{"compound": "baddeleyite (ZrO2)", "system": "Cl(O)–Al(Zr), charge -1, spin 1/2, on the O site with 3 Zr at a mean 2.09 Å, about C1 symmetry, nucleus: Zr with 7 O at 2.03 to 2.33 Å, 3.96 Å from the atom with the most spin", "method": "DD-PBE0 on HSE06 geometries", "remark": "hardly checked against measurements for such a metal; the orbital term is left out, and may be large; the isotropic part lacks core polarization", "axial hyperfine parameter b of ⁹¹Zr (defined by A∥ = a + 2b) [MHz]": 0.82}